Simulation summary

We ran PBEsol on a single Mo adatom on Cu(110) under 3% of biaxial compression (remark: not checked against measurements; the adatom is metastable, as it's lower once it enters or rearranges the surface; the adatom is partly embedded, or the surface buckles under it) and found that its lowest hopping diffusion barrier is 0.208 eV, its hopping diffusion barrier E_hop along the next-easiest direction after the easiest is 1.819 eV and its activation energy for adatom exchange with a surface atom is 0.040 eV.

When a molybdenum adatom on tungsten (211) is calculated with RPBE (remark: the same calculation in r2SCAN+rVV10 missed its lab check on barriers), the lowest hopping diffusion barrier is 0.736 eV, the hopping diffusion barrier E_hop along the next-easiest direction after the easiest is 2.555 eV and the activation energy for adatom exchange with a surface atom is 1.814 eV.

We ran r²SCAN+rVV10 on a single W adatom on Ta(110) with Si in a quarter of its top layer (remark: not checked against measurements; a lower route may have been missed; the adatom is metastable, as it's lower once it enters or rearranges the surface; the added element's arrangement is assumed) and found that its lowest hopping diffusion barrier is 1.926 eV.

We ran PBEsol on an isolated W adatom on a pseudomorphic Mo monolayer on Ru(0001) (remark: not checked against measurements; the added element's arrangement is assumed) and found that its lowest hopping diffusion barrier is 0.315 eV.

When a lone Mo adatom on 1.5% biaxially compressed Rh(111) is calculated with r²SCAN+rVV10 (remark: not checked against measurements; the slab's magnetism may be an artefact), the lowest hopping diffusion barrier is 0.405 eV.

When a tantalum adatom on molybdenum (110) is calculated with PBEsol (remark: the same calculation in r2SCAN+rVV10 missed its lab check on barriers), the lowest hopping diffusion barrier is 0.534 eV.

When a cobalt adatom on nickel (111) is calculated with RPBE (remark: the same calculation in r2SCAN+rVV10 missed its lab check on barriers), the lowest hopping diffusion barrier is 0.098 eV.

When an isolated Cu adatom on a pseudomorphic Pt monolayer on Ir(111) is calculated with PBEsol (remark: not checked against measurements; the added element's arrangement is assumed), the lowest hopping diffusion barrier is 0.169 eV.

We ran r²SCAN+rVV10 on a single Zr atom adsorbed on graphene (remark: this method missed its lab check on barriers) and found that its lowest hopping diffusion barrier is 0.449 eV.

When an adsorbed Ni monomer on Si(100)-(2×1) with one H at each end of every surface dimer is calculated with HSE06//r²SCAN+rVV10 (remark: the same calculation in r2SCAN+rVV10 missed its lab check on barriers; the adatom is metastable, as it's lower once it enters or rearranges the surface; it lies within the top layers, so is no ordinary adatom), the lowest hopping diffusion barrier is 1.194 eV and the hopping diffusion barrier E_hop along the next-easiest direction after the easiest is 1.479 eV.

When a single molybdenum adatom on the clean (001) face of tetragonal W2N isostructural with β-Mo2N is calculated with rev-vdW-DF2 (remark: the same calculation in r2SCAN+rVV10 missed its lab check on barriers; the adatom is metastable, as it's lower once it enters or rearranges the surface; the surface is metastable, as it has a lower form), the lowest hopping diffusion barrier is 0.996 eV.

When W_1 on clean GaN(10-10) is calculated with HSE06//r²SCAN+rVV10 (remark: the same calculation in r2SCAN+rVV10 missed its lab check on barriers; the adatom is metastable, as it's lower once it enters or rearranges the surface; it may sink or react before it hops; assumes that the spin changes freely along the path; functionals disagree on its spin), the lowest hopping diffusion barrier is 1.034 eV and the hopping diffusion barrier E_hop along the next-easiest direction after the easiest is 2.702 eV.

When a single copper adatom on Co(0001) whose surface layer is a quarter Mn is calculated with r²SCAN+rVV10 (remark: not checked against measurements; the added element's arrangement is assumed), the lowest hopping diffusion barrier is 0.516 eV.

We ran r²SCAN+rVV10 on Mo_1 on clean GaAs(110) (remark: this method missed its lab check on barriers; the search for paths was incomplete; it may sink or react before it hops; a saddle lies slightly off the traced path; it lies within the top layers, so is no ordinary adatom; functionals disagree on its spin) and found that its lowest hopping diffusion barrier is 0.853 eV and its hopping diffusion barrier E_hop along the next-easiest direction after the easiest is 1.680 eV.

When Ta_1 on clean TiN(100) is calculated with RPBE (remark: the same calculation in r2SCAN+rVV10 missed its lab check on barriers; the program warned about an electronic state), the lowest hopping diffusion barrier is 0.395 eV.

When a single Ru adatom on bare RuAl(110) is calculated with RPBE (remark: the same calculation in r2SCAN+rVV10 missed its lab check on barriers; functionals disagree on its spin), the lowest hopping diffusion barrier is 0.713 eV.